r2SCAN with HSE06 band edges predicts that Hf-site C (CHf) in monoclinic HfO2 in #14 (remark: such peaks were too low in GaN) has a peak photon energy emitted if hole capture by the -2 charge state is radiative of 1.28 eV.

r2SCAN with HSE06 band edges predicts that Ta at an interstitial site (Ta_i) in ordered Hf0.5Zr0.5O2 in #65 (remark: a lower state may be missing; an unsure finite-size correction; such peaks were too low in GaN) has a peak photon energy emitted if hole capture by the +3 charge state is radiative of 2.27 eV.

r2SCAN with HSE06 band edges predicts that Ce on Zr's site in monoclinic ZrO2 in P21/c (remark: such peaks were too low in GaN; not checked against measurements) has a peak photon energy emitted if hole capture by the -1 charge state is radiative of 2.95 eV.

r2SCAN with HSE06 band edges predicts that Ga-site Bi (BiGa) in ordered Ga0.125Al0.875N in #8 (ordered phase of the alloy) (remark: such peaks were too low in GaN) has a peak photon energy emitted if hole capture by the 0 charge state is radiative of 1.94 eV.